First-principles data

Q: What does r2SCAN on PBEsol geometries give for bromine atoms randomly occupying rhodium lattice sites in Rh (Fm3̄m) (2.9 per 100 lattice sites)?
A: The approximate percentage of the projected density of states at EF on Rh atoms is 99 % and the approximate percentage of the projected density of states at EF on Br atoms is 1 %.

Q: What does r2SCAN on PBEsol geometries give for chlorine atoms randomly occupying nickel lattice sites in AlNi (Pm3̄m) (2.8 per 100 lattice sites, or 6% of the Ni sites)?
A: The approximate percentage of the projected density of states at EF on Ni atoms is 89 %, the approximate percentage of the projected density of states at EF on Al atoms is 10 % and the approximate percentage of the projected density of states at EF on Cl atoms is 1 %.

Task: estimate the r2SCAN on PBEsol geometries result for copper atoms randomly occupying aluminum lattice sites in ScAl₃ (Pm3̄m) (2.9 per 100 lattice sites, or 4% of the Al sites).
Answer: approximate percentage of the projected density of states at EF on Sc atoms 70 %, approximate percentage of the projected density of states at EF on Al atoms 26 % and approximate percentage of the projected density of states at EF on Cu atoms 4 %

Q: What does r2SCAN on PBEsol geometries give for cobalt atoms randomly occupying titanium lattice sites in TiSi₂ (Fddd) (11.9 per 100 lattice sites, or 36% of the Ti sites)?
A: The approximate percentage of the projected density of states at EF on Ti atoms is 45 %, the approximate percentage of the projected density of states at EF on Si atoms is 18 % and the approximate percentage of the projected density of states at EF on Co atoms is 37 %.

Task: estimate the r2SCAN on PBEsol geometries result for iodine atoms randomly occupying tantalum lattice sites in Ta (Im3̄m) (3.0 per 100 lattice sites).
Answer: approximate percentage of the projected density of states at EF on Ta atoms 99 % and approximate percentage of the projected density of states at EF on I atoms 1 %

Task: estimate the r2SCAN on PBEsol geometries result for copper atoms randomly occupying zirconium lattice sites in ZrN (Fm3̄m) (2.9 per 100 lattice sites, or 6% of the Zr sites).
Answer: approximate percentage of the projected density of states at EF on Zr atoms 80 %, approximate percentage of the projected density of states at EF on N atoms 18 % and approximate percentage of the projected density of states at EF on Cu atoms 2 %

Q: What does r2SCAN on PBEsol geometries give for bromine atoms randomly occupying aluminum lattice sites in Al (Fm3̄m) (2.9 per 100 lattice sites) (remark: many defects may have changed form on relaxing)?
A: The approximate percentage of the projected density of states at EF on Al atoms is 95 % and the approximate percentage of the projected density of states at EF on Br atoms is 5 %.